Computed values

Compound; Case; Theory; Remark; Result
adsorbed CCHCHCHCC on tetragonal WSi₂(112) (Si termination, Si precoverage 14.5 nm⁻²); 1.24 nm² cell; optB88-vdW//rev-vdW-DF2; "the same calculation in rev-vdW-DF2 missed its lab check on clean surfaces; the surface itself rearranges; the layer rearranges into a higher form than its reference, and a lower one may exist; the search may have missed a lower arrangement of the layer"; reaction energy of formation from gaseous CH₄ and gaseous H₂ 7.41 eV
Ni(CO) adsorbed on the (100) facet of NiAl with Al as the terminating layer; -; r2SCAN+rVV10//rev-vdW-DF2; the same calculation in rev-vdW-DF2 missed its lab check; formation energy ΔE_f with respect to solid nickel and gaseous CH₄, H₂O and H₂ 0.81 eV